First-principles data

clean GaP(110) surface, reaction PH2C(CH3)3(g) → PHC(CH3)3* + H* (dissociative adsorption; PHC(CH3)3 goes to the Ga atom and H to the P atom) at two bonded surface atoms (bare Ga and bare P), in-plane supercell area of 1.25 nm²; r2SCAN+rVV10; final length of the P-Ga bond formed in the reaction 2.35 angstrom; final length of the H-P bond formed in the reaction 1.42 angstrom